Calculated properties

| Compound | Symmetry | System | Functional | Remark | Result |
|---|---|---|---|---|---|
| TaWMo2Se8 | P-6m2 | +3% (0001) biaxial strain, out-of-plane dimension fixed | r2SCAN+rVV10 | - | average distance from each atom to its closest neighbor 2.573 angstrom; minimum distance from Mo to its nearest neighbors 2.563 angstrom; longest Mo bond length in the first coordination shell 2.565 angstrom |
| TaPtS2Te2 | P2/m | - | rev-vdW-DF2 | - | density of states within about 0.2 eV of the Fermi energy 0.531 states/eV per atom |
| Ru2RhNiAl4 | P4mm | - | LDA | doubtful | density of states within about 0.2 eV of the Fermi energy 0.487 states/eV per atom |
| B5PBi2Sb2 | Imm2 | - | r²SCAN | - | heat of formation 0.5 eV atom⁻¹ |